| Crystal | Case | Theory | Remark | Result |
|---|---|---|---|---|
| adsorbed TaI5 on alpha-cristobalite SiO2(101), 4.9 single SiOH/nm² | coverage 0.61 × 10¹⁴ cm⁻², molecular state | ωB97M-V//r²SCAN+rVV10 | the same calculation in r2SCAN+rVV10 missed its lab check | adsorption energy (negative if bound) -1.26 eV |
| HfI4 adsorbed on Ru(0001)-(2×2)-O with 0.25 ML O in hcp hollows | coverage 0.99 × 10¹⁴ cm⁻², molecular state | rev-vdW-DF2 | not checked against measurements; partly dissociated, with a bond stretched by over 18%; a bond of the surface opens | adsorption energy (negative if bound) -4.20 eV |
| HCOOH on pristine cubic (bixbyite) Y2O3(111) | coverage 0.52 × 10¹⁴ cm⁻², molecular state | HSE06-D3//r²SCAN+rVV10 | at best metastable, as a reacted form is lower in r2SCAN+rVV10 | adsorption energy (negative if bound) -1.69 eV |
| adsorbed O2 on Rh(111) | - | optB88-vdW//rev-vdW-DF2 | the same calculation in rev-vdW-DF2 missed its lab check; some starts fell apart, so it may be short-lived | adsorption energy E_ads (negative = bound) -1.73 eV; formation energy ΔEf with respect to gaseous H2O and H2 3.04 eV |
| CO2 on the Si-terminated PtSi(011) surface (axes b < a < c) | - | r²SCAN+rVV10//rev-vdW-DF2 | the same calculation in rev-vdW-DF2 missed its lab check | adsorption energy E_ads (negative = bound) -0.70 eV; formation energy (gas-phase references: H2O, CH4, H2) 1.62 eV |
| O atom adsorbed on bare NiAl(110) | adsorbate density 1.08 nm^-2 | rev-vdW-DF2 | the same calculation in r2SCAN+rVV10 missed its lab check | adsorption energy (negative if bound) -6.30 eV; adsorption energy referenced to half a gas-phase O2 molecule -3.22 eV |
| SiH4 on fluorinated r-SnO2(110) with terminal and bridging F densities of 4.7 and 4.7 nm⁻² | coverage 0.78 × 10¹⁴ cm⁻², molecular state | RPBE-D3//r²SCAN+rVV10 | not checked against measurements; depends on the slab's thickness; at best metastable, as a reacted form is lower in r2SCAN+rVV10 | adsorption energy (negative if bound) -0.18 eV |
| C(CH2CH3)CH2CH2CHCHCH ring adsorbed on Mo(321) | - | rev-vdW-DF2 | this method missed its lab check | adsorption energy E_ads (negative = bound) -2.98 eV; formation energy ΔEf with respect to gaseous CH4 and H2 4.65 eV |